Calculated properties

Crystal; Symmetry; System; Theory; Remark; net magnetization [Bohr magnetons per atom]
Mn5FeSn2; Amm2; +1.2% biaxial strain parallel to (010); r2SCAN meta-GGA; -; 2.2
CaFeO2; P4/mmm; -; DFT (PBEsol); -; 0.8
Co4ZnPb; P-6m2; -; r2SCAN meta-GGA; -; 1.1
cubic perovskite KCrF3; -; under 2 GPa pressure; DFT (PBEsol); -; 0.8
CoPd3Ni2; Amm2; +3% biaxial strain parallel to (001); TPSS; -; 0.7
IrCo; R-3m; -1.5% biaxial strain parallel to (0001); DFT (PBE); not the ground state; 0.8
CaMnB4C4; P4/m; -; DFT (PBEsol); -; 0.4
MnFe2Co; R-3m; -; DFT (PBE); doubtful; 1.0
Co3Cu3Sn2; R3m; -; DFT (PBEsol); -; 0.3
SmCo2Al3; P6/mmm; +0.5% biaxial strain in the (0001) plane; DFT (PBEsol); -; 1.0
Ge2WCrTe6; -; freestanding sheet, both in-plane lattice constants changed by +1.2%; PW91; -; 0.2
Sr2ZrRuO6; P4/mmm; -; DFT-LDA; doubtful; 0.1